Computed values

Compound, Space group, Functional, Result
LaNi3Ga, Imma, r2SCAN, imaginary dielectric function ε2 (interband only) at 0.5 eV 87; imaginary dielectric function ε2 (interband only) at 0.75 eV 56; imaginary dielectric function ε2 (interband only) at 1 eV 43; imaginary dielectric function ε2 (interband only) at 1.25 eV 39; imaginary dielectric function ε2 (interband only) at 1.5 eV 33; imaginary dielectric function ε2 (interband only) at 2 eV 19
Sr3Fe2N4, Pnna, r2SCAN, ΔEf -0.70 eV atom⁻¹
MgAuZn2, Cmcm, r2SCAN, real permittivity ε′ at 633 nm -20; ε″(633 nm) 18
La2PtAu3Ga4, P-4m2, r2SCAN, imaginary dielectric function ε2 (interband only) at 3 eV 7.6; imaginary dielectric function ε2 (interband only) at 5 eV 7.6
TlIn2F7, Cmmm, r2SCAN, electron effective mass along [001] 0.96 m_e; effective mass of electrons along the crystallographic a axis 1.8 m_e; electron mass parallel to the b-axis 6.2 m_e
Fe6RhPt5, Immm, r2SCAN, total DOS at the Fermi energy calculated with SOC 0.72 per eV per atom; atomization energy per atom with SOC 5.18 eV atom⁻¹
La4CS3, P2/c, r2SCAN, "La 5d PDOS per atom integrated over occupied states 1.9; La 4f PDOS per atom integrated over occupied states 0.2; lanthanum 4f band centre (filled states only, Fermi level at zero) -2.50 eV; C 2p PDOS per atom integrated over occupied states 3.2; carbon 2p band centre (filled states only, Fermi level at zero) -1.59 eV; S 3p PDOS per atom integrated over occupied states 4.6"
Tc3Pt, P63/mmc, r2SCAN, "Tc 4d PDOS per atom integrated over occupied states 6.0; technetium 4d band centre (filled states only, Fermi level at zero) -3.10 eV; Pt 5d PDOS per atom integrated over occupied states 8.8; platinum 5d band centre (filled states only, Fermi level at zero) -4.44 eV"
AgSn3Cl7, P21, r²SCAN+rVV10, main component Vzz of the EFG tensor at Ag -7.04 ×10²¹ V/m²; asymmetry parameter of the electric field gradient at Ag 0.50
NaTlMnCl5, C2/c, r²SCAN+U+rVV10, main component Vzz of the EFG tensor at Mn 2.41 ×10²¹ V/m²; asymmetry parameter of the electric field gradient at Mn 0.02; modulus of the manganese nuclear quadrupole coupling e²Qq/h 19.2 MHz; position of the highest-frequency peak in the manganese NQR spectrum 5.77 MHz
TmNiGa2, Cmcm, r2SCAN, main component Vzz of the EFG tensor at Ni 3.17 ×10²¹ V/m²; asymmetry parameter of the electric field gradient at Ni 0.56; modulus of the nickel nuclear quadrupole coupling e²Qq/h 12.4 MHz; position of the highest-frequency peak in the nickel NQR spectrum 6.53 MHz; main component Vzz of the EFG tensor at Ga 6.08 ×10²¹ V/m²; asymmetry parameter of the electric field gradient at Ga 0.07
formic acid (CH2O2), -, r²SCAN+rVV10, main component Vzz of the EFG tensor at C 4.50 ×10²¹ V/m²; asymmetry parameter of the electric field gradient at C 0.79
MoFe2 Laves phase, P63/mmc, r2SCAN, cell volume per atom 13.0 Å³ per atom
Mg2Zn16Ga, R3m, r2SCAN, shortest Zn–Zn distance 2.52 Å; shortest Zn–Ga distance 2.59 Å; shortest Mg–Zn distance 3.05 Å
PdPt7Bi2As2, I4/mmm, r2SCAN, "Pd 4d PDOS per atom integrated over occupied states 9.2; palladium 4d band centre (filled states only, Fermi level at zero) -2.63 eV; Pt 5d PDOS per atom integrated over occupied states 8.9; platinum 5d band centre (filled states only, Fermi level at zero) -3.39 eV; Bi 6s PDOS per atom integrated over occupied states 1.9; bismuth 6s band centre (filled states only, Fermi level at zero) -11.06 eV"
Rh2Pt8Sn, C2/m, r2SCAN, avg. Bader charge (Rh) 0.25 e; avg. Bader charge (Pt) -0.22 e; avg. Bader charge (Sn) 1.27 e